Calculated properties

## InNb$_{5}$(101) surface (P4/mmm, tetragonal), 9.6 Å slab
HISS results
density of states within about 0.2 eV of the Fermi level: 0.471 states/eV per atom

## AuZr$_{8}$(001) surface (I4/mmm, tetragonal), 4.2 Å slab
HSEsol results
remark: doubtful
density of states within about 0.2 eV of the Fermi level: 0.562 states/eV per atom

## Zr2GaC (R-3m), (11-20) surface, 6.6 Å film
GGA-PBEsol results
density of states within about 0.2 eV of the Fermi level: 0.781 states/eV per atom

## La$_{2}$Rh$_{3}$Zn(10-10) surface (P6$_{3}$/mmc, hexagonal), 9.6 Å slab
HSE06 hybrid DFT results
density of states within about 0.2 eV of the Fermi level: 0.538 states/eV per atom

## Ca$_{2}$CuNiSn$_{4}$(110) surface (Amm2, orthorhombic), 7.8 Å slab
r2SCAN meta-GGA results
density of states within about 0.2 eV of the Fermi level: 0.603 states/eV per atom

## ZrTe2 (P63mc)
HSE12s results
density of states within about 0.2 eV of the Fermi level: 0.173 states/eV per atom

## HRu(110) surface (Fm-3m, cubic), 8.4 Å slab
HSE06 hybrid DFT results
density of states within about 0.2 eV of the Fermi level: 0.371 states/eV per atom

## CuGeSiTi(101) surface (P4/nmm, tetragonal), 10.0 Å slab
GGA-PBEsol results
density of states within about 0.2 eV of the Fermi level: 0.649 states/eV per atom